Simulation summary

* hexagonal Sc2Ni3Ru (P6_3/mmc): r²SCAN interband ε2 (3 eV) 18, interband ε2 (5 eV) 7.4
* hexagonal MgPd2Al3 (P6/mmm): r²SCAN interband ε2 (3 eV) 8.6, interband ε2 (5 eV) 5.2
* cubic Ca3Ru4Ga4 (I-43m): r²SCAN interband ε2 (3 eV) 10, interband ε2 (5 eV) 7.6
* tetragonal Cs2Al2GeSi (P4mm): r²SCAN interband ε2 (3 eV) 17, interband ε2 (5 eV) 5.8
* orthorhombic TaRu5 (Cmmm): r²SCAN interband ε2 (3 eV) 30, interband ε2 (5 eV) 11
* orthorhombic Pd3Pt3In2 (Pmmm): r²SCAN interband ε2 (0.5 eV) 42, interband ε2 (0.75 eV) 32, interband ε2 (1 eV) 29, interband ε2 (1.25 eV) 29, interband ε2 (1.5 eV) 34, interband ε2 (2 eV) 26
* orthorhombic La4P3Se (Cmmm): r²SCAN+rVV10 interband ε2 (3 eV) 6.3, interband ε2 (5 eV) 7.5
* tetragonal Sr2Ir4ZnSb3 (P-4m2): r²SCAN interband ε2 (3 eV) 9.4, interband ε2 (5 eV) 5.9
* rhombohedral CaMg2Au2In2 (R-3m): r²SCAN interband ε2 (0.5 eV) 62, interband ε2 (0.75 eV) 51, interband ε2 (1 eV) 26, interband ε2 (1.25 eV) 19, interband ε2 (1.5 eV) 12, interband ε2 (2 eV) 8.0
* tetragonal Sr2ZnBiN (P4/mmm): r²SCAN interband ε2 (0.5 eV) 35, interband ε2 (0.75 eV) 19, interband ε2 (1 eV) 5.0, interband ε2 (1.25 eV) 3.7, interband ε2 (1.5 eV) 4.7, interband ε2 (2 eV) 8.2
* cubic Sc3GeC (Pm-3m): r²SCAN interband ε2 (3 eV) 12, interband ε2 (5 eV) 9.7
* hexagonal MgAuZn (P6_3/mmc): r²SCAN interband ε2 (0.5 eV) 70, interband ε2 (0.75 eV) 69, interband ε2 (1 eV) 34, interband ε2 (1.25 eV) 23, interband ε2 (1.5 eV) 15, interband ε2 (2 eV) 8.7
* orthorhombic Ge4Te2SeS (Fmm2): r²SCAN+rVV10 interband ε2 (3 eV) 18, interband ε2 (5 eV) 5.7
* cubic SrAuSi (P2_13): r²SCAN interband ε2 (3 eV) 12, interband ε2 (5 eV) 4.5
* orthorhombic Y2GaSi3 (Imm2): r²SCAN interband ε2 (0.5 eV) 76, interband ε2 (0.75 eV) 40, interband ε2 (1 eV) 33, interband ε2 (1.25 eV) 29, interband ε2 (1.5 eV) 23, interband ε2 (2 eV) 20
* LaFeSn3 (I4mm): r²SCAN interband ε2 (3 eV) 17, interband ε2 (5 eV) 8.3
* HfZrRuRh (F-43m): r²SCAN interband ε2 (3 eV) 14, interband ε2 (5 eV) 15
* monoclinic Rh2IrGe4 (C2/m): r²SCAN interband ε2 (0.5 eV) 22, interband ε2 (0.75 eV) 13, interband ε2 (1 eV) 10, interband ε2 (1.25 eV) 9.6, interband ε2 (1.5 eV) 14, interband ε2 (2 eV) 17
* Sc2Sb (P4/nmm): r²SCAN interband ε2 (0.5 eV) 29, interband ε2 (0.75 eV) 22, interband ε2 (1 eV) 18, interband ε2 (1.25 eV) 16, interband ε2 (1.5 eV) 15, interband ε2 (2 eV) 11
* rhombohedral Sc8CP3S4 (R-3m): r²SCAN interband ε2 (3 eV) 8.0, interband ε2 (5 eV) 8.2
* rhombohedral Y3Pt7Ag2 (R-3m): r²SCAN interband ε2 (3 eV) 11, interband ε2 (5 eV) 5.9
* cubic EuC10 (Im-3): r²SCAN interband ε2 (0.5 eV) 3.2, interband ε2 (0.75 eV) 5.2, interband ε2 (1 eV) 11, interband ε2 (1.25 eV) 16, interband ε2 (1.5 eV) 20, interband ε2 (2 eV) 14
* SrZnSb2 (P4/nmm): r²SCAN+rVV10 interband ε2 (3 eV) 22, interband ε2 (5 eV) 8.6
* Mg4IrPd3 (P4/mmm): r²SCAN interband ε2 (0.5 eV) 51, interband ε2 (0.75 eV) 37, interband ε2 (1 eV) 29, interband ε2 (1.25 eV) 24, interband ε2 (1.5 eV) 23, interband ε2 (2 eV) 15